Simulation summary

We ran HISS on N<sub>O</sub> in α-quartz GeO<sub>2</sub> (N↑ − N↓ equivalent to 1 μB at q = +2 and 2 μB at q = +1, higher-lying local minimum at q = +1) (remark: it has rearranged away from the named sites; the same atoms are lower as another defect; a lower electronic state was found; such values missed their lab check) and found that its vertical emission energy if radiative (electron capture at charge +2) is 1.25 eV, its vertical photoionization energy (electron release from charge +1) is 5.64 eV, its vertical emission energy if radiative (hole capture at charge +1) is 1.27 eV and its vertical photoionization energy (hole release from charge +2) is 5.67 eV.
We ran r²SCAN on N<sub>O</sub> in cubic Sc<sub>2</sub>O<sub>3</sub> (Ia-3, No. 206) (charge +4, C1 symmetry, local vibrational mode: the highest of 2) and found that its share of the mode's kinetic energy (on the defect's N) is 0.59, its share of the mode's kinetic energy (on an O 1.36 Å from the defect's N) is 0.25, its share of the mode's kinetic energy (on an O 1.37 Å from the defect's N) is 0.16 and its angle of the motion from a ⟨111⟩ direction (for the defect's N) is 19 degrees.
We ran r2SCAN on r2SCAN+rVV10 geometries on a C atom (in C2H5Zn; bonded to 3 H and C) of the adsorbed product of the step O-H* + ZnEt2 → O-ZnEt* + C2H6 on β-Si<sub>3</sub>N<sub>4</sub>(0001) surface with 6.0 OH and 6.0 NH groups per nm² (adsorbed at an areal density of 0.67/nm²) (remark: the surface is metastable, as it has a lower form; the product may have lower forms) and found that its Bader charge of C (ground state) is 0.07 e, its Bader charge of C (with the core hole, counting its charge) is -1.09 e and its adsorbate's gain of Bader electrons with the core hole (which overstates the charge transfer) is 0.10.
When the densely packed, square-faceted A step on the (111) facet of Co (Fm-3m, No. 225) (obtained from the unreconstructed stepped (223) surface with single-layer steps and 9.9 Å terraces) is calculated with PBEsol (remark: such dipoles came out smaller than the few measured ones), the step dipole moment per period (positive if it lowers the work function) is 0.221 D.
When the etch step Br2(g) → Br (on a further H) + Br (on the site's own Ge and its neighbour Ge), with the surface's Ge-Ge (the named bond) and Ge-Ge and Ge-H parted, which frees HBr (the first reaction of Br2 near the Ge-Ge back bond of (*Ge)(*GeH)GeBr2; once the site has reacted with 1 HBr) on Ge(110), with one H on each top Ge atom (1.36 nm² cell) is calculated with transition-state theory on rev-vdW-DF2//r2SCAN+rVV10 (remark: r2SCAN+rVV10 missed its lab check on barriers; a lower path may exist; another bond may react more easily), the log10 of the rate of crossing the barrier in s⁻¹ (from the gas at 1 Torr, per free site, 25 °C) is 3.7, the log10 of the rate of crossing the barrier in s⁻¹ (from the gas at 1 Torr, per free site, 250 °C) is 3.1, the log10 of the rate of crossing the barrier in s⁻¹ (from the gas at 1 Torr, per free site, 600 °C) is 2.9, the log10 of the rate constant of crossing the barrier in s⁻¹ (from the adsorbed state, 25 °C) is 6.4, the log10 of the rate constant of crossing the barrier in s⁻¹ (from the adsorbed state, 250 °C) is 9.1 and the log10 of the rate constant of crossing the barrier in s⁻¹ (from the adsorbed state, 600 °C) is 10.5.
We ran HSE06 on Pb<sub>Al</sub> in Al<sub>2</sub>SbAs (P-4m2, No. 115) (chemically ordered alloy) and found that its distance from the Pb atom to its nearest neighbour, As (charge +1) is 2.70 Å, its displacement of the Pb atom from the lattice site (charge +1) is 0.04 Å, its distance from the Pb atom to its nearest neighbour, As (charge 0) is 2.79 Å and its displacement of the Pb atom from the lattice site (charge 0) is 0.14 Å.
We ran transition-state theory on r2SCAN+rVV10 on the reaction H* + H* → H2(g) (recombinative desorption) at two top atoms that face each other across a trough (Si-H and Ge-H) on Si(110) surface with H termination (surface cell area 1.25 nm²) (remark: this method missed its lab check on barriers) and found that its log10 of the rate constant of crossing the barrier in s⁻¹ (400 °C) is -1.1, its log10 of the rate constant of crossing the barrier in s⁻¹ (600 °C) is 2.6, its log10 of the rate constant of crossing the barrier in s⁻¹ (800 °C) is 4.9 and its log10 of the rate constant of crossing the barrier in s⁻¹ (1000 °C) is 6.4.
When iridium acetylacetonate Ir(acac)3 on iridium (111) precovered with zinc at 15.5 atoms/nm² (1.61 nm² cell, acac: acetylacetonate) is calculated with r2SCAN+rVV10//rev-vdW-DF2 (remark: the same calculation in rev-vdW-DF2 missed its lab check on clean surfaces), the adsorption energy (negative if bound) is -0.64 eV.
When an O atom (neighbours Ga at 1.83 Å (which has 4 O), Ga at 1.84 Å (4 O), Zn at 1.97 Å (4 O)) in amorphous Ga-Zn-O with Ga:Zn = 1:2 (quenched structure 2, no defects, broadening of 1 eV, energy axis shifted so the ZnO peak matches experiment) is calculated with r2SCAN with half a core hole (remark: not checked against measurements; a learned potential made the glass), the peak cross-section of the O K-edge absorption (1st of 3 peaks) is 1.04 Mb, the peak cross-section of the O K-edge absorption (2nd of 3 peaks) is 1.21 Mb and the peak cross-section of the O K-edge absorption (3rd of 3 peaks) is 0.60 Mb.
When Co3 supported on trimethylsilylated α-cristobalite SiO<sub>2</sub>(101) with OSiMe3 and OH surface densities of 2.4 and 2.4 nm⁻², respectively (not reacted with the substrate) is calculated with rev-vdW-DF2 (remark: the same calculation in r2SCAN+rVV10 missed its lab check; may include a change of the surface itself; an atom lies within the surface; rests on an intact structure that is metastable against reacting with the surface; the flat form isn't level), the energy of the heaped or upright form less the flat-lying form is 0.13 eV.
We ran optB86b-vdW on r2SCAN geometries on interstitial Na in V2AlC (P63/mmc) (remark: not checked against measurements) and found that its solution energy (against bulk Na) is 6.09 eV.
We ran RPBE//rev-vdW-DF2 on the reaction Si3H8* → SiH3SiH2* + SiH3* on Si-terminated C54-TiSi2(111) precovered with 3.7 N(CH3)2 per nm² (1.36 nm² cell) (remark: the layer rearranges into a higher form than its reference, and a lower one may exist; a lower path, on which other bonds change too, may exist; it binds differently on the clean surface) and found that its energy of the transition state less that on the clean surface, both relative to the gas is 1.76 eV.